Relaxed structures from a DFT study of atomic Cl adsorbed on Si-terminated TaSi2(10-12) precovered with 5.9 Si per nm²

They can include metastable forms and reference structures, such as a clean host or a free molecule. Learned potentials proposed many of the starting structures, and made any amorphous part.

A slab (ClSi69Ta27), relaxed in rev-vdW-DF2 with the first 45 atoms held:
97
Lattice="14.3049 0 0 -4.6427 10.6756 0 0 0 22.5" pbc="T T F"
Si 10.787 1.638 6
Si 6.519 2.264 6.038
Si -0.298 5.197 6
Si 9.74 5.822 6.038
Si 2.923 8.755 6
Si -1.344 9.381 6.038
Si 13.721 0.529 6.488
Si 2.636 4.087 6.488
Si 5.857 7.646 6.488
Ta 8.317 0.564 6.88
Si 4.068 1.101 6.86
Ta 11.538 4.123 6.88
Si 7.289 4.66 6.86
Ta 0.454 7.681 6.88
Si 10.509 8.218 6.86
Ta 0.257 3.004 7.31
Ta 3.478 6.563 7.31
Ta 6.698 10.121 7.31
Ta 1.67 0.107 7.74
Ta 4.891 3.665 7.74
Ta 8.112 7.224 7.74
Si 9.069 3.049 7.759
Si -2.015 6.607 7.759
Si 1.205 10.166 7.759
Si 12.182 1.921 8.132
Si 1.098 5.48 8.132
Si 4.319 9.038 8.132
Si 6.761 2.045 8.581
Si 2.493 2.671 8.62
Si 9.981 5.604 8.581
Si 5.714 6.229 8.62
Si -1.103 9.162 8.581
Si 8.935 9.788 8.62
Si 9.695 0.936 9.069
Si -1.389 4.494 9.069
Si 1.831 8.053 9.069
Si 0.042 1.508 9.442
Si 3.263 5.067 9.442
Si 6.483 8.625 9.442
Ta 4.291 0.971 9.461
Ta 7.512 4.53 9.461
Ta 10.733 8.088 9.461
Ta 10.536 3.411 9.891
Ta -0.548 6.97 9.891
Ta 2.672 10.528 9.891
Ta 11.942 0.51 10.319
Si 5.057 3.452 10.307
Si 8.282 7.016 10.324
Ta 4.082 7.629 10.32
Si -2.823 10.568 10.29
Ta 0.861 4.067 10.359
Si 8.172 2.314 10.72
Si 11.408 5.842 10.721
Si 0.318 9.418 10.704
Si 2.75 2.495 11.166
Si 12.773 3.041 11.177
Si 5.985 6.05 11.197
Si 1.681 6.632 11.189
Si 9.186 9.581 11.17
Si 4.896 10.177 11.196
Si -2.172 8.488 11.591
Si 5.662 1.33 11.664
Si 8.907 4.886 11.718
Ta 0.341 1.381 11.997
Ta 6.744 8.548 12.006
Ta 3.519 4.977 12.087
Si 10.365 1.961 12.192
Si -0.748 5.531 12.192
Si 2.493 9.054 12.21
Ta 3.264 0.282 12.385
Ta 6.518 3.821 12.412
Ta 9.764 7.388 12.427
Ta 7.888 0.927 12.876
Ta 11.153 4.482 12.915
Si 4.213 7.443 12.939
Ta 0.013 8.041 12.878
Si 12.049 0.284 12.983
Si 1.097 3.928 13.096
Si 4.245 2.71 13.248
Si 7.499 6.28 13.307
Si -3.643 9.782 13.338
Si -1.197 2.916 13.647
Si 1.762 6.317 13.647
Si 8.869 3.31 13.732
Si -2.28 6.926 13.671
Si 5.152 10.073 13.722
Si 0.923 10.383 13.685
Si 1.804 1.843 14.168
Si 4.93 5.247 14.248
Si 8.294 8.617 14.243
Si 13.789 0.704 14.65
Si 6.731 2.356 14.74
Si 5.854 7.939 14.665
Si -1.462 9.46 14.675
Si 3.893 1.122 15.113
Si 7.066 4.702 15.181
Cl 11.774 5.468 15.368

A slab (ClSi69Ta27), relaxed in rev-vdW-DF2 with the first 45 atoms held:
97
Lattice="14.3049 0 0 -4.6427 10.6756 0 0 0 22.5" pbc="T T F"
Si 10.787 1.638 6
Si 6.519 2.264 6.038
Si -0.298 5.197 6
Si 9.74 5.822 6.038
Si 2.923 8.755 6
Si -1.344 9.381 6.038
Si 13.721 0.529 6.488
Si 2.636 4.087 6.488
Si 5.857 7.646 6.488
Ta 8.317 0.564 6.88
Si 4.068 1.101 6.86
Ta 11.538 4.123 6.88
Si 7.289 4.66 6.86
Ta 0.454 7.681 6.88
Si 10.509 8.218 6.86
Ta 0.257 3.004 7.31
Ta 3.478 6.563 7.31
Ta 6.698 10.121 7.31
Ta 1.67 0.107 7.74
Ta 4.891 3.665 7.74
Ta 8.112 7.224 7.74
Si 9.069 3.049 7.759
Si -2.015 6.607 7.759
Si 1.205 10.166 7.759
Si 12.182 1.921 8.132
Si 1.098 5.48 8.132
Si 4.319 9.038 8.132
Si 6.761 2.045 8.581
Si 2.493 2.671 8.62
Si 9.981 5.604 8.581
Si 5.714 6.229 8.62
Si -1.103 9.162 8.581
Si 8.935 9.788 8.62
Si 9.695 0.936 9.069
Si -1.389 4.494 9.069
Si 1.831 8.053 9.069
Si 0.042 1.508 9.442
Si 3.263 5.067 9.442
Si 6.483 8.625 9.442
Ta 4.291 0.971 9.461
Ta 7.512 4.53 9.461
Ta 10.733 8.088 9.461
Ta 10.536 3.411 9.891
Ta -0.548 6.97 9.891
Ta 2.672 10.528 9.891
Ta 11.936 0.506 10.318
Si 5.058 3.448 10.303
Ta 0.872 4.056 10.344
Si 8.27 7.008 10.32
Ta 4.081 7.63 10.309
Si -2.809 10.569 10.308
Si 8.16 2.312 10.714
Si 11.405 5.851 10.698
Si 0.31 9.422 10.699
Si 2.749 2.471 11.186
Si 12.775 3.026 11.175
Si 5.975 6.051 11.19
Si 1.688 6.624 11.162
Si 9.174 9.577 11.154
Si 4.894 10.174 11.188
Si -2.199 8.444 11.62
Si 5.639 1.313 11.671
Si 8.881 4.885 11.711
Ta 0.347 1.387 12.016
Ta 6.732 8.538 12.007
Ta 3.51 4.979 12.076
Si 10.356 1.932 12.186
Si -0.706 5.5 12.168
Si 2.487 9.052 12.196
Ta 6.516 3.824 12.393
Ta 9.712 7.373 12.432
Ta 3.259 0.24 12.469
Ta 11.133 4.444 12.835
Ta 7.864 0.917 12.869
Si 4.21 7.456 12.915
Ta 0.024 8.024 12.851
Si 12.036 0.278 13.002
Si 1.1 3.913 13.082
Si 4.237 2.754 13.249
Si 7.455 6.258 13.3
Si -3.795 9.8 13.329
Si 1.757 6.309 13.617
Si -2.301 6.797 13.6
Si -1.221 2.964 13.662
Si 8.878 3.294 13.726
Si 5.144 10.094 13.715
Si 0.926 10.37 13.723
Si 1.824 1.834 14.232
Si 4.926 5.263 14.242
Si 8.243 8.564 14.27
Si -1.78 9.062 14.458
Si 13.776 0.712 14.679
Si 6.578 2.345 14.663
Si 5.814 7.939 14.662
Si 4.013 1.267 15.098
Si 7.039 4.653 15.172
Cl -1.781 9.151 16.544

A slab (ClSi69Ta27), relaxed in rev-vdW-DF2 with the first 45 atoms held:
97
Lattice="14.3049 0 0 -4.6427 10.6756 0 0 0 22.5" pbc="T T F"
Si 10.787 1.638 6
Si 6.519 2.264 6.038
Si -0.298 5.197 6
Si 9.74 5.822 6.038
Si 2.923 8.755 6
Si -1.344 9.381 6.038
Si 13.721 0.529 6.488
Si 2.636 4.087 6.488
Si 5.857 7.646 6.488
Ta 8.317 0.564 6.88
Si 4.068 1.101 6.86
Ta 11.538 4.123 6.88
Si 7.289 4.66 6.86
Ta 0.454 7.681 6.88
Si 10.509 8.218 6.86
Ta 0.257 3.004 7.31
Ta 3.478 6.563 7.31
Ta 6.698 10.121 7.31
Ta 1.67 0.107 7.74
Ta 4.891 3.665 7.74
Ta 8.112 7.224 7.74
Si 9.069 3.049 7.759
Si -2.015 6.607 7.759
Si 1.205 10.166 7.759
Si 12.182 1.921 8.132
Si 1.098 5.48 8.132
Si 4.319 9.038 8.132
Si 6.761 2.045 8.581
Si 2.493 2.671 8.62
Si 9.981 5.604 8.581
Si 5.714 6.229 8.62
Si -1.103 9.162 8.581
Si 8.935 9.788 8.62
Si 9.695 0.936 9.069
Si -1.389 4.494 9.069
Si 1.831 8.053 9.069
Si 0.042 1.508 9.442
Si 3.263 5.067 9.442
Si 6.483 8.625 9.442
Ta 4.291 0.971 9.461
Ta 7.512 4.53 9.461
Ta 10.733 8.088 9.461
Ta 10.536 3.411 9.891
Ta -0.548 6.97 9.891
Ta 2.672 10.528 9.891
Ta 11.94 0.506 10.318
Si 5.058 3.448 10.299
Si 8.279 7.018 10.323
Ta 4.082 7.628 10.318
Si -2.828 10.562 10.289
Ta 0.868 4.064 10.354
Si 8.166 2.322 10.716
Si 11.41 5.871 10.7
Si 0.307 9.421 10.702
Si 2.752 2.493 11.171
Si 12.774 3.034 11.18
Si 5.958 6.03 11.229
Si 1.686 6.636 11.171
Si 9.188 9.58 11.176
Si 4.894 10.175 11.198
Si -2.195 8.463 11.642
Si 5.651 1.328 11.668
Si 8.889 4.899 11.713
Ta 0.333 1.38 12.003
Ta 6.731 8.528 12.021
Ta 3.513 4.981 12.077
Si 10.351 1.941 12.169
Si -0.708 5.498 12.15
Si 2.492 9.051 12.213
Ta 3.256 0.273 12.377
Ta 6.538 3.789 12.387
Ta 9.74 7.375 12.435
Ta 11.15 4.459 12.834
Ta 7.878 0.934 12.877
Si 4.247 7.473 12.93
Ta 0.021 8.022 12.872
Si 12.041 0.277 12.985
Si 1.097 3.896 13.096
Si 4.245 2.732 13.256
Si 7.5 6.246 13.3
Si -3.65 9.786 13.348
Si 1.698 6.246 13.62
Si -2.247 6.828 13.579
Si -1.223 2.961 13.672
Si 8.943 3.31 13.711
Si 5.142 10.085 13.732
Si 0.913 10.384 13.678
Si 1.797 1.814 14.167
Si 8.285 8.622 14.25
Si 4.663 5.397 14.418
Si 13.77 0.703 14.652
Si 6.81 2.466 14.733
Si 5.861 7.974 14.691
Si -1.446 9.468 14.669
Si 3.882 1.143 15.106
Si 6.864 4.846 15.151
Cl 3.308 5.499 16.08

A slab (ClSi69Ta27), relaxed in rev-vdW-DF2 with the first 45 atoms held:
97
Lattice="14.3049 0 0 -4.6427 10.6756 0 0 0 22.5" pbc="T T F"
Si 10.787 1.638 6
Si 6.519 2.264 6.038
Si -0.298 5.197 6
Si 9.74 5.822 6.038
Si 2.923 8.755 6
Si -1.344 9.381 6.038
Si 13.721 0.529 6.488
Si 2.636 4.087 6.488
Si 5.857 7.646 6.488
Ta 8.317 0.564 6.88
Si 4.068 1.101 6.86
Ta 11.538 4.123 6.88
Si 7.289 4.66 6.86
Ta 0.454 7.681 6.88
Si 10.509 8.218 6.86
Ta 0.257 3.004 7.31
Ta 3.478 6.563 7.31
Ta 6.698 10.121 7.31
Ta 1.67 0.107 7.74
Ta 4.891 3.665 7.74
Ta 8.112 7.224 7.74
Si 9.069 3.049 7.759
Si -2.015 6.607 7.759
Si 1.205 10.166 7.759
Si 12.182 1.921 8.132
Si 1.098 5.48 8.132
Si 4.319 9.038 8.132
Si 6.761 2.045 8.581
Si 2.493 2.671 8.62
Si 9.981 5.604 8.581
Si 5.714 6.229 8.62
Si -1.103 9.162 8.581
Si 8.935 9.788 8.62
Si 9.695 0.936 9.069
Si -1.389 4.494 9.069
Si 1.831 8.053 9.069
Si 0.042 1.508 9.442
Si 3.263 5.067 9.442
Si 6.483 8.625 9.442
Ta 4.291 0.971 9.461
Ta 7.512 4.53 9.461
Ta 10.733 8.088 9.461
Ta 10.536 3.411 9.891
Ta -0.548 6.97 9.891
Ta 2.672 10.528 9.891
Ta 11.941 0.497 10.316
Si 5.056 3.448 10.312
Ta 0.864 4.061 10.344
Si 8.269 7.018 10.327
Ta 4.081 7.625 10.313
Si -2.827 10.557 10.289
Si 8.17 2.311 10.728
Si 11.4 5.882 10.704
Si 0.304 9.418 10.7
Si 2.738 2.477 11.15
Si 12.783 3.026 11.164
Si 5.979 6.04 11.197
Si 1.682 6.635 11.176
Si 9.189 9.579 11.175
Si 4.895 10.166 11.198
Si -2.208 8.46 11.636
Si 5.645 1.316 11.659
Si 8.905 4.909 11.707
Ta 0.345 1.374 12.002
Ta 6.732 8.528 12.015
Ta 3.484 4.961 12.072
Si -0.715 5.489 12.142
Si 10.4 1.916 12.161
Si 2.489 9.024 12.206
Ta 3.252 0.269 12.388
Ta 9.724 7.378 12.446
Ta 6.496 3.826 12.454
Ta 11.165 4.431 12.85
Ta 7.852 0.882 12.873
Si 4.245 7.443 12.923
Ta -0.001 8.009 12.855
Si 12.041 0.253 12.999
Si 1.1 3.897 13.079
Si 4.221 2.7 13.23
Si 7.453 6.269 13.338
Si -3.671 9.791 13.356
Si 8.816 3.158 13.539
Si -1.179 2.931 13.649
Si 1.689 6.255 13.632
Si -2.261 6.839 13.571
Si 5.158 10.1 13.735
Si 0.902 10.35 13.68
Si 1.813 1.829 14.194
Si 4.78 5.229 14.224
Si 8.263 8.601 14.27
Si 13.775 0.72 14.662
Si 6.552 2.332 14.731
Si 5.835 7.965 14.686
Si -1.504 9.42 14.666
Si 3.915 1.071 15.105
Cl 10.036 4.054 15.17
Si 6.816 4.74 15.234

A slab (ClSi69Ta27), relaxed in rev-vdW-DF2 with the first 45 atoms held:
97
Lattice="14.3049 0 0 -4.6427 10.6756 0 0 0 22.5" pbc="T T F"
Si 10.787 1.638 6
Si 6.519 2.264 6.038
Si -0.298 5.197 6
Si 9.74 5.822 6.038
Si 2.923 8.755 6
Si -1.344 9.381 6.038
Si 13.721 0.529 6.488
Si 2.636 4.087 6.488
Si 5.857 7.646 6.488
Ta 8.317 0.564 6.88
Si 4.068 1.101 6.86
Ta 11.538 4.123 6.88
Si 7.289 4.66 6.86
Ta 0.454 7.681 6.88
Si 10.509 8.218 6.86
Ta 0.257 3.004 7.31
Ta 3.478 6.563 7.31
Ta 6.698 10.121 7.31
Ta 1.67 0.107 7.74
Ta 4.891 3.665 7.74
Ta 8.112 7.224 7.74
Si 9.069 3.049 7.759
Si -2.015 6.607 7.759
Si 1.205 10.166 7.759
Si 12.182 1.921 8.132
Si 1.098 5.48 8.132
Si 4.319 9.038 8.132
Si 6.761 2.045 8.581
Si 2.493 2.671 8.62
Si 9.981 5.604 8.581
Si 5.714 6.229 8.62
Si -1.103 9.162 8.581
Si 8.935 9.788 8.62
Si 9.695 0.936 9.069
Si -1.389 4.494 9.069
Si 1.831 8.053 9.069
Si 0.042 1.508 9.442
Si 3.263 5.067 9.442
Si 6.483 8.625 9.442
Ta 4.291 0.971 9.461
Ta 7.512 4.53 9.461
Ta 10.733 8.088 9.461
Ta 10.536 3.411 9.891
Ta -0.548 6.97 9.891
Ta 2.672 10.528 9.891
Ta 11.942 0.505 10.319
Si 5.059 3.45 10.308
Si 8.281 7.019 10.326
Ta 4.085 7.626 10.317
Si -2.829 10.559 10.291
Ta 0.87 4.071 10.35
Si 8.169 2.315 10.716
Si 11.407 5.866 10.699
Si 0.301 9.426 10.708
Si 2.743 2.491 11.17
Si 12.776 3.038 11.179
Si 5.974 6.046 11.21
Si 1.692 6.642 11.155
Si 9.19 9.579 11.18
Si 4.896 10.168 11.188
Si -2.191 8.457 11.646
Si 5.66 1.324 11.66
Si 8.885 4.892 11.711
Ta 0.333 1.38 12.007
Ta 6.739 8.539 12.008
Ta 3.497 4.975 12.092
Si 10.36 1.94 12.179
Si -0.724 5.482 12.163
Si 2.493 9.042 12.2
Ta 3.258 0.276 12.379
Ta 6.523 3.808 12.408
Ta 9.743 7.373 12.445
Ta 11.138 4.459 12.834
Ta 7.883 0.918 12.865
Si 4.188 7.436 12.947
Ta 0.04 8.009 12.861
Si 12.049 0.281 12.988
Si 1.104 3.957 13.064
Si 4.256 2.706 13.249
Si 7.476 6.272 13.307
Si -3.653 9.785 13.35
Si -2.236 6.822 13.589
Si -1.22 2.969 13.666
Si 8.905 3.309 13.722
Si 5.146 10.066 13.712
Si 0.929 10.359 13.671
Si 1.808 6.325 13.787
Si 1.781 1.833 14.159
Si 4.916 5.207 14.235
Si 8.265 8.618 14.256
Si -1.417 9.453 14.643
Si 13.779 0.708 14.658
Si 6.768 2.363 14.727
Si 5.83 7.932 14.669
Si 3.871 1.13 15.105
Si 7.029 4.71 15.191
Cl 2.197 6.095 15.878

A slab (Si69Ta27), relaxed in rev-vdW-DF2 with the first 45 atoms held:
96
Lattice="14.3049 0 0 -4.6427 10.6756 0 0 0 22.5" pbc="T T F"
Si 10.787 1.638 6
Si 6.519 2.264 6.038
Si -0.298 5.197 6
Si 9.74 5.822 6.038
Si 2.923 8.755 6
Si -1.344 9.381 6.038
Si 13.721 0.529 6.488
Si 2.636 4.087 6.488
Si 5.857 7.646 6.488
Ta 8.317 0.564 6.88
Si 4.068 1.101 6.86
Ta 11.538 4.123 6.88
Si 7.289 4.66 6.86
Ta 0.454 7.681 6.88
Si 10.509 8.218 6.86
Ta 0.257 3.004 7.31
Ta 3.478 6.563 7.31
Ta 6.698 10.121 7.31
Ta 1.67 0.107 7.74
Ta 4.891 3.665 7.74
Ta 8.112 7.224 7.74
Si 9.069 3.049 7.759
Si -2.015 6.607 7.759
Si 1.205 10.166 7.759
Si 12.182 1.921 8.132
Si 1.098 5.48 8.132
Si 4.319 9.038 8.132
Si 6.761 2.045 8.581
Si 2.493 2.671 8.62
Si 9.981 5.604 8.581
Si 5.714 6.229 8.62
Si -1.103 9.162 8.581
Si 8.935 9.788 8.62
Si 9.695 0.936 9.069
Si -1.389 4.494 9.069
Si 1.831 8.053 9.069
Si 0.042 1.508 9.442
Si 3.263 5.067 9.442
Si 6.483 8.625 9.442
Ta 4.291 0.971 9.461
Ta 7.512 4.53 9.461
Ta 10.733 8.088 9.461
Ta 10.536 3.411 9.891
Ta -0.548 6.97 9.891
Ta 2.672 10.528 9.891
Ta 11.942 0.504 10.316
Si 5.057 3.451 10.31
Ta 0.866 4.06 10.347
Si 8.278 7.015 10.326
Ta 4.083 7.627 10.316
Si -2.828 10.559 10.291
Si 8.166 2.314 10.717
Si 11.406 5.867 10.702
Si 0.309 9.419 10.705
Si 2.746 2.485 11.166
Si 12.774 3.035 11.18
Si 5.978 6.043 11.201
Si 1.685 6.632 11.18
Si 9.188 9.578 11.176
Si 4.895 10.172 11.191
Si -2.202 8.458 11.643
Si 5.658 1.325 11.662
Si 8.884 4.888 11.712
Ta 0.332 1.379 12.005
Ta 6.737 8.538 12.008
Ta 3.505 4.968 12.092
Si 10.354 1.94 12.174
Si -0.709 5.495 12.158
Si 2.5 9.041 12.208
Ta 3.258 0.271 12.382
Ta 6.514 3.812 12.421
Ta 9.736 7.375 12.445
Ta 11.139 4.454 12.835
Ta 7.882 0.92 12.869
Si 4.23 7.44 12.931
Ta 0.013 8.019 12.873
Si 12.046 0.281 12.981
Si 1.089 3.903 13.081
Si 4.246 2.698 13.249
Si 7.477 6.272 13.307
Si -3.657 9.785 13.354
Si 1.727 6.281 13.633
Si -2.252 6.821 13.582
Si -1.233 2.954 13.673
Si 8.904 3.309 13.725
Si 5.155 10.083 13.718
Si 0.92 10.371 13.671
Si 1.793 1.819 14.17
Si 4.903 5.219 14.249
Si 8.268 8.624 14.255
Si 13.774 0.707 14.66
Si 6.765 2.363 14.739
Si 5.84 7.948 14.672
Si -1.468 9.451 14.663
Si 3.883 1.11 15.107
Si 7.035 4.715 15.186
